| formula | space group | method | maximum on-site magnetic moment [Bohr magnetons] | spontaneous magnetization [T] | ferromagnetic stabilization energy relative to the lowest competing magnetic order [meV per magnetic atom] |
|---|---|---|---|---|---|
| CoMnFe2O6 | R3 | r2SCAN+U | 3.90 | 0.00 | -112 |